Simulation summary

When alpha-PbO2-type SnO2 (Pbcn) is calculated with HSE06 hybrid DFT, the absorption edge at α = 10 μm⁻¹ is 5.143 eV, the power reflection coefficient at 589 nm is 9.734 %, the refractive index n (λ = 589 nm) is 1.907, the imaginary part of the refractive index at 589 nm is 0.000, the refractive index n (λ = 193 nm) is 2.141 and the imaginary part of the refractive index at 193 nm is 0.307. In the lab, SnO2 (rutile, P42/mnm) shows a refractive index of 2.006.

When YMn2Ga2 (I4/mmm) is calculated with MACE-MPA-0 (machine-learned potential) (remark: not the ground state), the average volume per atom is 18 Å³ per atom.